Calculated properties

r2SCAN run on interstitial O at the CoAl(110)/Si-terminated 3C-SiC(111) interface, most stable interstitial site, one solute atom per 0.90 nm², matched at 8:11 surface cells, rotated by 12.4°, SiC strained by 3.1% and -3.3% (remark: not checked against measurements; an idealized interface, with no sites tried inside the SiC; may not be fully relaxed; the host has moments that may be an artifact; the interface was relaxed in a higher electronic state) finished: ΔE for moving the solute from an interstitial site in bulk CoAl to the segregation site (negative = downhill) = -4.03 eV